We ran RPBE//rev-vdW-DF2 on CH3I adsorbed on Ni-terminated δ-Ni2Si(100) (axes b < a < c) (remark: the same calculation in rev-vdW-DF2 missed its lab check on binding energies) and found that its Gibbs adsorption energy within the harmonic approximation at 200 °C and 10 Pa is 0.73 eV, its Gibbs adsorption energy within the harmonic approximation at 300 °C and 10 Pa is 0.96 eV and its Gibbs adsorption energy within the harmonic approximation at 400 °C and 10 Pa is 1.19 eV. We ran optB88-vdW//rev-vdW-DF2 on MoO2I2 adsorbed on the Si-terminated Mo3Si(110) surface (remark: the same calculation in rev-vdW-DF2 missed its lab check on binding energies) and found that its Gibbs adsorption energy within the harmonic approximation at 200 °C and 10 Pa is -2.35 eV, its Gibbs adsorption energy within the harmonic approximation at 300 °C and 10 Pa is -2.04 eV and its Gibbs adsorption energy within the harmonic approximation at 400 °C and 10 Pa is -1.74 eV. When AlCpI2 adsorbed on Al-terminated Al3Ta(110) is calculated with rev-vdW-DF2 (remark: this method missed its lab check on binding energies), the Gibbs adsorption energy within the harmonic approximation at 200 °C and 10 Pa is -1.20 eV, the Gibbs adsorption energy within the harmonic approximation at 300 °C and 10 Pa is -0.91 eV and the Gibbs adsorption energy within the harmonic approximation at 400 °C and 10 Pa is -0.63 eV. When MoOI2 adsorbed on the Si-terminated Mo5Si3(110) surface is calculated with RPBE//rev-vdW-DF2 (remark: the same calculation in rev-vdW-DF2 missed its lab check on binding energies), the Gibbs adsorption energy within the harmonic approximation at 200 °C and 10 Pa is -1.30 eV, the Gibbs adsorption energy within the harmonic approximation at 300 °C and 10 Pa is -0.97 eV and the Gibbs adsorption energy within the harmonic approximation at 400 °C and 10 Pa is -0.65 eV. When Cu(111) with adsorbed SiCl3CH3 is calculated with optB88-vdW//rev-vdW-DF2 (remark: the same calculation in rev-vdW-DF2 missed its lab check on binding energies), the Gibbs adsorption energy within the harmonic approximation at 200 °C and 10 Pa is 0.67 eV, the Gibbs adsorption energy within the harmonic approximation at 300 °C and 10 Pa is 0.90 eV and the Gibbs adsorption energy within the harmonic approximation at 400 °C and 10 Pa is 1.14 eV. We ran optB88-vdW//rev-vdW-DF2 on Mo(321) with adsorbed BHI2 (remark: the same calculation in rev-vdW-DF2 missed its lab check on binding energies; some starts fell apart, so it may be short-lived) and found that its Gibbs adsorption energy within the harmonic approximation at 200 °C and 10 Pa is -0.13 eV, its Gibbs adsorption energy within the harmonic approximation at 300 °C and 10 Pa is 0.13 eV and its Gibbs adsorption energy within the harmonic approximation at 400 °C and 10 Pa is 0.38 eV. We ran r²SCAN+rVV10//rev-vdW-DF2 on Pt(PF3)4 adsorbed on Si-terminated PtSi(011) (axes b < a < c) (remark: the same calculation in rev-vdW-DF2 missed its lab check on binding energies) and found that its Gibbs adsorption energy within the harmonic approximation at 200 °C and 10 Pa is 0.69 eV, its Gibbs adsorption energy within the harmonic approximation at 300 °C and 10 Pa is 0.96 eV and its Gibbs adsorption energy within the harmonic approximation at 400 °C and 10 Pa is 1.22 eV. When C2H6 adsorbed on the Al/Ni-terminated NiAl(110) surface is calculated with r²SCAN+rVV10//rev-vdW-DF2 (remark: the same calculation in rev-vdW-DF2 missed its lab check on binding energies), the Gibbs adsorption energy within the harmonic approximation at 200 °C and 10 Pa is 0.73 eV, the Gibbs adsorption energy within the harmonic approximation at 300 °C and 10 Pa is 0.92 eV and the Gibbs adsorption energy within the harmonic approximation at 400 °C and 10 Pa is 1.09 eV. We ran r²SCAN+rVV10//rev-vdW-DF2 on Rh(111) with adsorbed CH4 (remark: the same calculation in rev-vdW-DF2 missed its lab check on binding energies; the slab's lower magnetic state isn't used) and found that its Gibbs adsorption energy within the harmonic approximation at 200 °C and 10 Pa is 0.59 eV, its Gibbs adsorption energy within the harmonic approximation at 300 °C and 10 Pa is 0.74 eV and its Gibbs adsorption energy within the harmonic approximation at 400 °C and 10 Pa is 0.89 eV. When Al(C2H5)2Cp adsorbed on Al/Co-terminated CoAl(110) is calculated with rev-vdW-DF2 (remark: this method missed its lab check on binding energies), the Gibbs adsorption energy within the harmonic approximation at 200 °C and 10 Pa is -1.47 eV, the Gibbs adsorption energy within the harmonic approximation at 300 °C and 10 Pa is -1.13 eV and the Gibbs adsorption energy within the harmonic approximation at 400 °C and 10 Pa is -0.79 eV. When AlH2I adsorbed on the Al/Ir-terminated IrAl(110) surface is calculated with rev-vdW-DF2 (remark: this method missed its lab check on binding energies; a bond is so stretched that an adsorbate may be little more than its pieces), the Gibbs adsorption energy within the harmonic approximation at 200 °C and 10 Pa is -2.37 eV, the Gibbs adsorption energy within the harmonic approximation at 300 °C and 10 Pa is -2.12 eV and the Gibbs adsorption energy within the harmonic approximation at 400 °C and 10 Pa is -1.86 eV. When SiI3CH3 adsorbed on the Si-terminated HfSi(210) surface (b < c < a) is calculated with rev-vdW-DF2 (remark: this method missed its lab check on binding energies; an adsorbate has partly split; some starts fell apart, so it may be short-lived), the Gibbs adsorption energy within the harmonic approximation at 200 °C and 10 Pa is -1.07 eV, the Gibbs adsorption energy within the harmonic approximation at 300 °C and 10 Pa is -0.80 eV and the Gibbs adsorption energy within the harmonic approximation at 400 °C and 10 Pa is -0.54 eV.